Simulation summary

| Crystal | Space group | Method | Remark | Result |
|---|---|---|---|---|
| Ta3ZnC2 | P6_3/mmc, No. 194 | r²SCAN | - | average Ta Bader charge 1.53 e; average Zn Bader charge -0.58 e; average C Bader charge -2.00 e |
| Rb4Ba2SnSb4 | Cc, No. 9 | r2SCAN+rVV10 | - | average Rb Bader charge 0.71 e; average Ba Bader charge 1.30 e; average Sn Bader charge 0.23 e; average Sb Bader charge -1.42 e |
| Nd3AgSiSe7 | P63 | HSE06 | 4f levels left out | calculated smallest direct band-gap energy Eg,dir 2.38 eV |
| V4SnC2S | P-6m2 | r²SCAN | - | stiffness coefficient c11 293 GPa; stiffness coefficient c12 96.4 GPa; stiffness coefficient c13 95.9 GPa; stiffness coefficient c33 304 GPa; stiffness coefficient c44 83.0 GPa |
| K4AgBr5 | I4, No. 79 | r2SCAN+rVV10 | - | average K Bader charge 0.83 e; average Ag Bader charge 0.53 e; average Br Bader charge -0.77 e |
| BaTcO4Cl | C2/m | r²SCAN | - | density of states effective mass for electrons 5.2 m0; 300 K effective density of conduction-band states NC 3e+20 per cm³; energy separation to the next conduction band 0.02 eV; effective mass of a hole (m*h) 3.3 m0; m*_DOS,h 11 m0; effective valence band density of states (300 K) 9.4e+20 per cm³ |
| ordered Ba0.5Sr0.5In3 | P-6m2, No. 187 | r²SCAN | - | Fermi-level density of states 0.50 per eV per atom |
| Li2CuF5 | C2/c | r²SCAN | - | E_f -2.44 eV atom⁻¹ |
| K3Na2AgF9 | C2/m | r²SCAN | - | Fermi-level density of states 0.49 per eV per atom |
| LiTeI4 | Cccm, No. 66 | r2SCAN+rVV10 | - | CIE 1976 lightness 77; CIE a* -2; b* value 11; CIELAB chroma 12 |
| SrMnRuAs2 | I-4m2, No. 119 | r²SCAN | - | shear modulus 33.6 GPa; Young's modulus of elasticity 87.6 GPa; Poisson's ratio 0.30; ρ 6.52 g cm⁻³; inverse volume compressibility 72.2 GPa; universal anisotropy index (5G_V/GR + KV/KR − 6) 0.52 |
| Sr2IrIn8 | P4/mmm, No. 123 | r²SCAN | - | mean atoms-in-molecules (AIM) basin volume for Sr 18.8 Å³; mean atoms-in-molecules (AIM) basin volume for Ir 25.9 Å³; mean atoms-in-molecules (AIM) basin volume for In 27.4 Å³ |